Simulation summary

Within rev-vdW-DF2, CoNiPI (space group P3m1) is found to have a mean density of states in a window of roughly ±0.2 eV centred on EF of 0.743 states/eV per atom and a mean carrier speed at the Fermi energy of 2.959 10⁵ m/s.
Within optB88-vdW, hcp Ag (space group P6₃/mmc) (ε_biax = +2.4% in the (101̄0) plane) is found to have a mean density of states in a window of roughly ±0.2 eV centred on EF of 0.280 states/eV per atom, a mean carrier speed at the Fermi energy of 13.97 10⁵ m/s and an average in-plane normal stress (+ tensile, − compressive) of 2.966 GPa.
Within r²SCAN+rVV10, NbSTe (space group P6̄m2) is found to have a mean density of states in a window of roughly ±0.2 eV centred on EF of 1.093 states/eV per atom.
Within PBEsol, Ni₃Nb (space group Pmmn) is found to have a mean density of states in a window of roughly ±0.2 eV centred on EF of 0.642 states/eV per atom.
Within LDA, ordered Sn₀.₅Ge₀.₅ (space group Pmna) (ε_biax = +1% in the (001) plane) is found to have a mean density of states in a window of roughly ±0.2 eV centred on EF of 0.113 states/eV per atom.
Ga₂AgTi (space group P4/mmm) was studied in PBEsol, where its mean density of states in a window of roughly ±0.2 eV centred on EF equals 0.440 states/eV per atom, its mean carrier speed at the Fermi energy equals 4.864 10⁵ m/s, its directionally averaged bare plasma frequency equals 4.550 eV, its in-plane Drude plasma frequency equals 4.132 eV, its c-axis Drude plasma frequency equals 5.287 eV and its product of resistivity and electron mean free path, averaged over directions equals 13.78 10⁻¹⁶ Ω m².
Within LDA, Pd2AuIn (space group Fm-3m) is found to have a mean density of states in a window of roughly ±0.2 eV centred on EF of 0.371 states/eV per atom and a mean carrier speed at the Fermi energy of 9.174 10⁵ m/s.
Within PW91, cubic LaCoO3 (space group Pm-3m) is found to have a mean density of states in a window of roughly ±0.2 eV centred on EF of 0.767 states/eV per atom, a spin polarization near EF of -76.88 % and a maximum local spin moment of 1.202 μ_B.
Within WC, Cu₂TaTi (space group Pmmm) is found to have a mean density of states in a window of roughly ±0.2 eV centred on EF of 0.921 states/eV per atom and a mean carrier speed at the Fermi energy of 4.032 10⁵ m/s.
Within PBE, PbCdO₃ (space group R32) (remark: doubtful) is found to have a mean density of states in a window of roughly ±0.2 eV centred on EF of 0.086 states/eV per atom.
Within PBE, ordered AlP₀.₅Sb₀.₅ (space group P4/mmm) (at p = 1.5 GPa) is found to have a mean density of states in a window of roughly ±0.2 eV centred on EF of 0.517 states/eV per atom.
ZrS₂ (space group Fm3̄m) was studied in RPBE (remark: doubtful), where its mean density of states in a window of roughly ±0.2 eV centred on EF equals 0.138 states/eV per atom.